Simulation summary

compound & space group & case & method & remark & result & observed \\
\hline
cadmium magnesium zinc telluride CdMgZn2Te4 & No. 82 & - & r²SCAN & - & mean atomic volume 31.4 Å3/atom & - \\
Zr-Pd-Pt compound ZrPd4Pt4 & No. 8 & - & PET-OMat-S (machine-learned potential) & - & polycrystalline transverse sound velocity 2.121 km/s; Debye temperature ΘD from the average sound velocity 282.2 K & - \\
beryllium zinc telluride BeZn2Te3 & No. 44 & - & AM05 & - & computed E_gap 1.83 eV & - \\
In5GaN2Bi4 & No. 5 & - & r2SCAN+SOC & - & mean atomic volume 27.4 Å3/atom & - \\
Mg-Zr-Ir-In compound MgZrIrIn & No. 216 & +3% [110] uniaxial strain & PBEsol & without LO-TO splitting & highest-frequency Γ mode without LO–TO splitting 300 cm⁻¹ & - \\
magnesium cadmium mercury telluride MgCd2Hg2Te5 & No. 119 & - & r2SCAN+SOC & - & formation energy per atom -0.52 eV/atom & - \\
strontium thorium silver sulfide Sr2ThAg2S5 & No. 12 & - & PBEsol & - & mean atomic volume 23.3 Å3/atom & - \\
hafnium vanadium germanide HfVGe4 & No. 12 & - & PET-OMat-S (machine-learned potential) & - & shear modulus (VRH average) 59.27 GPa; E_Hill 151.9 GPa; VRH Poisson's ratio 0.281; polycrystalline longitudinal sound velocity 4.734 km/s; polycrystalline transverse sound velocity 2.610 km/s; Debye temperature ΘD from the average sound velocity 339.9 K & - \\
Cd3ZnS2Te2 & No. 160 & - & Stillinger-Weber (force field) & - & lowest Γ-point phonon frequency excluding acoustic modes (imaginary reported as negative) 44.00 cm⁻¹ & - \\
zirconium tin copper nitride ZrSn2CuN & No. 123 & - & r²SCAN & - & computed E_gap 0.00 eV & - \\
lutetium indium oxide LuInO3 & No. 74 & - & HSE06 & doubtful: two programs disagree under PBEsol & ρ 8.507 g/cm^3 & LuInO3 (P63cm): density 8.3 g/cm³ \\
V4SiTe8 & No. 216 & - & PBEsol & without LO-TO splitting & highest-frequency Γ mode without LO–TO splitting 324 cm⁻¹ & - \\
Sn2S2SeTe & No. 156 & - & rVV10 & - & formation energy per atom -0.29 eV/atom & - \\
cobalt silicide Co3Si & No. 194 & +3% isotropic strain within the (10-10) plane & HSE06 & - & lowest Γ-point phonon frequency excluding acoustic modes (imaginary reported as negative) -64.85 cm⁻¹ & - \\
Zn3SeS2 & Cc & - & LDA & doubtful: it includes the strain energy of another functional's geometry & formation energy per atom -0.82 eV/atom & - \\
Sr2SiAl7 & P-4m2 & - & mBEEF & - & mean atomic volume 21.9 Å3/atom & - \\
Pb3S2Cl2 & C2/m & - & r²SCAN & - & direction-averaged hole mass mh (harmonic mean) 0.373 m₀; maximum zone-centre phonon frequency ω_max of the modelled cell 242.8 cm⁻¹ & - \\
cadmium gallium tin arsenide CdGa2SnAs4 & No. 121 & - & MACE-MPA-0 (machine-learned potential) & without LO-TO splitting & highest-frequency Γ mode without LO–TO splitting 222 cm⁻¹ & - \\
ordered Sc0.5Al0.5N & No. 141 & -1.5% isotropic strain within the (110) plane & PET-OMat-S (machine-learned potential) & - & energy relative to the unstrained structure 7.629 meV per atom; mean in-plane stress (negative in compression) -8.195 GPa & - \\
PbGe5SiC & No. 25 & - & r²SCAN & - & mean density of states in a window of roughly ±0.4 eV centred on EF 0.097 states/eV per atom; maximum zone-centre phonon frequency ω_max of the modelled cell 599.8 cm⁻¹; alloy formation enthalpy from the Pmm2 parent compounds PbGe5Si2 and PbGe5C2 50.15 meV per atom & - \\
Sn3Ge2S10 & P-3m1 & -0.8% biaxial strain in the (0001) plane & r2SCAN+rVV10 & - & energy relative to the unstrained structure 1.540 meV per atom; mean in-plane stress (negative in compression) -1.443 GPa & - \\
ordered LiCl0.5Br0.5 & No. 115 & at 1 GPa & HSE06+BSE & - & binding energy of the first direct exciton 0.802 eV; optical gap (lowest bright exciton) 5.621 eV; refractive index at 589 nm including excitonic effects 1.831 & - \\
CuGa2AsSe2 & No. 119 & - & r²SCAN & doubtful & κph ∥ c at room temperature 7.148 W/(m·K) & - \\
Zr2CN & No. 156 & cell parameters taken from Ti2CN & PBEsol & - & room-temperature resistivity 8.2 μΩ·cm & - \\